DFT results

Compound	Case	Method	Remark	Result
α-cristobalite SiO$_2$(101) with 4.9 single Si-OH groups per nm²	reaction O-Hf(C5H5)(OH)2* + H2O → O-Hf(OH)3* + CpH (co-reactant's ligand exchange; following O-H* + HfCp(NMe2)3 → O-Hf(C5H5)(NMe2)2* + HNMe2 and then O-Hf(C5H5)(NMe2)2* + H2O → O-Hf(C5H5)(NMe2)(OH)* + HNMe2 and then O-Hf(C5H5)(NMe2)(OH)* + H2O → O-Hf(C5H5)(OH)2* + HNMe2; the grafted Hf is bonded to one O of the surface), 1.63 nm² simulation cell	HSE06-D3(BJ)//r2SCAN+rVV10	not checked against measurements	adsorption energy of the reactant before it reacts (negative values mean binding) -0.74 eV; reaction energy after desorption of the gaseous product, relative to the separated reactants 0.43 eV; energy of the separated products relative to the separated reactants, at the best site found 0.31 eV; reaction energy from separated reactants to adsorbed products, before desorption 0.00 eV; energy cost of desorbing the gaseous product from the surface 0.44 eV
Si0.5Ge0.5(100)-(2×1), with one Cl on each dimer atom	etch step Cl2(g) → Cl (held as an anion, near the surface but with no covalent bond to it) + Cl (on the site's own Si and its neighbour Ge), with the surface's Si-Ge parted (the first reaction of Cl2 near the Si-Ge back bond of (*Ge)(*GeCl)(*Si)SiCl), 1.22 nm² cell	RPBE//r2SCAN+rVV10	not checked against measurements; one random arrangement of the alloy	ΔE$_{ads}$ before reaction (negative if bound) 0.12 eV; reaction energy ΔE$_r$ from the isolated reactants to the product 0.70 eV